crystal  symmetry  system  functional  remark  lattice thermal conductivity at 200 K [W/(m K)]  lattice thermal conductivity at 400 K [W/(m K)]  lattice thermal conductivity at 600 K [W/(m K)]
3C-silicon carbide  -  Ge_C defect, q = +2, S = 2/2, without phonon–carrier scattering, n_def = 1×10²⁰ cm⁻³  PBEsol (partly with r2SCAN force constants) + T-matrix and Boltzmann transport  the same calculation in r2SCAN missed its lab check on dopants that give free carriers; the defect's scattering is probably a little low; leaves out scattering by the defect's spin or reorientation; may not be converged in the phonon mesh; rough, as its electronic state depends on the k-points  241  137  99.6
C  Fd3̄m  substitutional Mn dopant, q = +1, S = 2/2, without phonon–carrier scattering, n_def = 1×10²⁰ cm⁻³  r2SCAN + T-matrix and Boltzmann transport  this method missed its lab check on dopants that give free carriers; leaves out scattering by the defect's spin or reorientation  956  503  431
wurtzite aluminum nitride  -  aluminum monovacancy (V_Al), defect charge -3, conc. 1E20 cm-3, w/o free-carrier scattering, directional avg.  r2SCAN + T-matrix and Boltzmann transport  this method missed its lab check on dopants that give free carriers; the defect's scattering is probably a little low; a lower structure may have been missed; this charge state may not be the stable one  202  110  78.9